When a shorted capacitor of polar (Pca21) HfO2 (111) between Cr(111) electrodes (6 cation planes thick, bcc Cr strained to fit the film, abrupt single-domain model, polarization counted from cubic fluorite, at the interface that the polarization points away from) is calculated with r2SCAN+rVV10 (remark: not checked against measurements; the electrode is strained by up to 5.6%), the distance from the film's outermost cations to the electrode's first plane is 2.37 Å, the buckling of the electrode's first plane is 0.20 Å, the Bader charge of the nearer half of the electrode is 2.80 e/nm², the mean Bader charge of the film's outermost O is -1.33 e and the greatest height of the film's O beyond its outermost cations is 1.24 Å.